Calculated properties

* monoclinic HfO2 (P21/c, monoclinic), Lu-W pair (LuHf–WHf), charge 0, spin 1/2, about C1 symmetry, nucleus: W with 7 O at 1.92 to 2.22 Å, part of the defect and with the most spin: hybrid DFT (HSE06) (remark: transition-metal guests' couplings missed their lab check; much of the isotropic part may be the PAW potential's error; the PAW potential made test molecules' isotropic parts too large; the orbital term is left out, and may be large; the isotropic part lacks core polarization; in a test radical the isotropic part was over 25% off the all-electron value) ¹⁸³W hyperfine tensor principal value of smallest magnitude -101 MHz, ¹⁸³W hyperfine tensor principal value of intermediate magnitude -198 MHz, tungsten-183 hyperfine interaction tensor eigenvalue of greatest magnitude -226 MHz